Simulation summary

## In4S3Se3 in C2, no. 5
PET-MAD-S 1.6 (machine-learned potential) results
bulk modulus: 71 GPa

## ThSi2-type yttrium disilicide in I4_1/amd, no. 141, Sc incorporated on the Y sublattice, 1/10 substitution
N12 results
electronic density of states near the Fermi level (within about 0.4 eV): 0.438 states/eV per atom

## WMoGe4 in Cmmm, no. 65, neutral Ge vacancy (next to 5 Ge, 3 Mo and 2 W), 36 atoms per supercell, pure elements as reference
PBEsol results
E_form: 1.77 eV

## (001) V2Pt surface in Fmmm, no. 69, 17.6 Å thick film
HSE06 results
theoretical band gap: 0.00 eV

## Y8As3Te4S in R-3m, no. 166, neutral Y vacancy (next to 2 As, 1 S and 3 Te), 32 atoms per supercell, pure elements as reference
MACE-MPA-0 (machine-learned potential) results
E_form: 1.84 eV

## MgPdGa in P-6m2, no. 187, neutral Mg-on-Ga antisite, 36 atoms per supercell, pure elements as reference
OFR2 results
remark: doubtful: it includes the strain energy of another functional's geometry
E_form: 0.29 eV

## potassium iodate in R3, no. 146, neutral K vacancy (12-fold site), 40-site supercell
r2SCAN+rVV10 results
theoretical width of the largest electronic gap close to EF: 3.273 eV
theoretical ε(lowest unoccupied) − ε(highest occupied): 0.000 eV
expt.: undoped KIO3 (P1): optical gap = 4.02 eV (single crystal, 298 K, optical absorption edge)

## TiAg2 in P6/mmm, (10-11) surface, 4.5 Å film
HISS results
theoretical band gap: 0.00 eV

## Pt13Ag3 in Amm2, no. 38, neutral Pt-on-Ag antisite (next to 2 Ag and 10 Pt), 32-atom supercell, Pt-rich conditions
GAM results
remark: doubtful: it includes the strain energy of another functional's geometry
E_form: 0.17 eV

## (100) SrCaTi2O6 surface in I-42m, no. 121, 10.8 Å thick film
PBEsol results
ionization energy: 6.33 eV

## Mg2PdAu8 in C2/m, (001) surface, 12.4 Å film
r2SCAN+rVV10 results
remark: doubtful: it includes the strain energy of another functional's geometry
γ_surf: 1.44 J m⁻²

## magnesium orthosilicate in Cmc2_1, no. 36, Mn incorporated on the Mg sublattice (6-fold site), 1/12 substitution
PBEsol results
total spin moment per cell: 5 μ_B
maximum atom-resolved spin moment: 4.073 μ_B